DFT results

compound	symmetry	case	functional	remark	substitutional energy [eV]
MgCdHg2Se4	No. 121	Tl dopant on a Cd site, 1 of 4 replaced	PET-OMat-S (machine-learned potential)	-	1.0
Cd2HgSe2Te	No. 8	Sb dopant on a Se site (next to 2 Cd and 2 Hg), 1 of 12 replaced	PET-OMat-S (machine-learned potential)	-	1.3
Cs2MnSnTe4	No. 2	Fe dopant on a Mn site, 1 of 4 replaced	PET-OMat-S (machine-learned potential)	-	0.9
Y8C3NS4	No. 166	P dopant on a S site (site 2 of 2), 1 of 8 replaced	r2SCAN	-	1.7
YB6	No. 221	Cl dopant on a B site, 1 of 24 replaced	PBEsol	doubtful	3.8
sulvanite-type Cu3VTe4	No. 215	Ti dopant on a vanadium site, 1 of 4 replaced	SevenNet-l3i5 (machine-learned potential)	-	-1.3
MgCu2SnTe4	I-42m	Ga substituting for Sn, 1 in 4	MACE-MPA-0 (machine-learned potential)	-	-0.3
luzonite Cu3AsS4	-	In dopant on a Cu site (site 1 of 2), 1 of 12 replaced	vdW-DF2	doubtful: it includes the strain energy of another functional's geometry	-0.9